At the r2SCAN level, Ti5IrGa2 in I4/mmm shows a DOS within ~0.4 eV of EF of 0.773 states/eV per atom.

At the r2SCAN level, neutral Ga on the Mn site in Mn3GaVSe8 in R3m (periodic cell with 26 atoms) shows a DOS within ~0.4 eV of EF of 0.349 states/eV per atom, a spin polarisation of the electronic states near the Fermi level of 95.09 %, a total magnetization of the cell of 21.98 μ_B and a maximum spin magnetic moment on a single atom of 3.846 μ_B.